{"formula": "clean Rh(111)", "case": "O atom (bonded to H and Si, and to Rh of the surface) of intact adsorbed SiMe3(OH), at a coverage of 1.01/nm²", "xc": "r2SCAN on r2SCAN+rVV10 geometries", "O Bader charge (ground state) [e]": -1.42, "O Bader charge (core-hole state, incl. hole charge) [e]": -0.97, "adsorbate's uptake of Bader electrons in response to core ionisation (overstates the charge transfer)": 0.41}
{"formula": "GB diffusion of Zn in bcc Mo (along the Σ5(310)[001] STGB)", "xc": "r²SCAN", "remark": "this method missed its lab check", "Q along [001] (formation + migration) [eV]": 2.47, "Q along [1-30] (formation + migration) [eV]": 2.47, "activation energy difference relative to bulk diffusion, along the easiest direction [eV]": -1.88, "minimum Qgb plus segregation energy, relative to lattice diffusion [eV]": -2.24}
{"formula": "4H-carborundum", "case": "aluminum incorporated on the silicon sublattice next to aluminum incorporated on the silicon sublattice (Al_Si–Al_Si), 4H polytype, charge -1, spin 1/2, on the hexagonal site of Si and the hexagonal site of Si, about Cs symmetry, nucleus: C with 3 Si at 1.85 to 1.87 Å and 1 Al at 2.01 Å, 3.14 Å from the atom with the most spin, mean of 2 alike", "xc": "DD-PBE0 on HSE06 geometries", "¹³C Fermi contact term a [MHz]": 15.4, "b(¹³C) (where A∥ = a + 2b) [MHz]": 15.8, "site spin magnetisation (Voronoi-cell integration) [electrons]": 0.150}
{"formula": "SiBr3 on (110)-oriented tetragonal MoSi2 with a mixed Mo/Si terminating layer", "xc": "optB88-vdW//rev-vdW-DF2", "remark": "the same calculation in rev-vdW-DF2 missed its lab check", "E_form (ref. HBr(g), SiH4(g), H2(g)) [eV]": -4.52}